At the HISS level, a neutral gallium vacancy (site 1 of 3) in Mg₂NiGa₈ intermetallic (P4/mmm, no. 123) (33-atom cell) shows a density of states within about 0.4 eV of the Fermi energy of 0.264 states/eV per atom.

According to r2SCAN meta-GGA, a neutral Ge vacancy (site 3 of 3) in Ca2Cu3ZnGe4 (P-4m2) (30-atom cell) has a density of states within about 0.4 eV of the Fermi energy of 0.371 states/eV per atom.

According to rVV10, ZrTaSe2Te2 (P-3m1) has a density of states within about 0.4 eV of the Fermi energy of 0.438 states/eV per atom, a G_H of 23.81 GPa, a polycrystalline Young's modulus (Hill) of 58.58 GPa, a single-crystal elastic constant C11 of 98.20 GPa, a single-crystal elastic constant C12 of 22.47 GPa and a single-crystal elastic constant C13 of 13.75 GPa.

At the vdW-DF-cx level, a neutral palladium vacancy (site 3 of 3) in Pd₅Sn intermetallic (Cmmm, no. 65) (36-atom cell) shows a density of states within about 0.4 eV of the Fermi energy of 0.758 states/eV per atom.

At the N12 level, a substitutional beryllium atom in hcp Ru (P6₃/mmc, no. 194) (1 in 36) shows a density of states within about 0.4 eV of the Fermi energy of 0.870 states/eV per atom.

According to r2SCAN meta-GGA, CrZrCN (R3m, no. 160) (remark: not the ground state) has a density of states within about 0.4 eV of the Fermi energy of 0.281 states/eV per atom, a spin polarization near E_F of 60.06 % and a max. atomic spin moment m_s of 2.518 μB.

At the r²SCAN+SOC level, a neutral tin vacancy in Au₃InGaSn intermetallic (P2₁/m, no. 11) (24-atom cell) shows a density of states within about 0.4 eV of the Fermi energy of 0.328 states/eV per atom.

At the DFT (PBEsol) level, ruthenium at the iron position in L12 Fe₃Ge (1 in 24) shows a density of states within about 0.4 eV of the Fermi energy of 0.907 states/eV per atom, a spin polarization near E_F of -51.24 % and a max. atomic spin moment m_s of 2.219 μB.

According to HISS, a neutral In-on-Ir antisite in IrInO4 (P2/c) (24-atom cell) (remark: doubtful: a missing or small moment may come from starting with too little spin, or none) has a density of states within about 0.4 eV of the Fermi energy of 0.174 states/eV per atom.

At the DFT (PBEsol) level, neutral interstitial hydrogen in silver phosphide (Ag₈P) (I4/mmm, no. 139) (27-atom cell) shows a density of states within about 0.4 eV of the Fermi energy of 0.294 states/eV per atom.

According to DFT (PBEsol), manganese at the aluminum position in A15 V₃Al (1 in 8) has a density of states within about 0.4 eV of the Fermi energy of 1.336 states/eV per atom, a net spin magnetisation per cell of 0.000 μB and a max. atomic spin moment m_s of 0.000 μB.

According to r2SCAN meta-GGA, gallium at the boron position in barium platinum boride (BaPt₄B₄) (I4/m, no. 87) (1 in 12) has a density of states within about 0.4 eV of the Fermi energy of 0.249 states/eV per atom.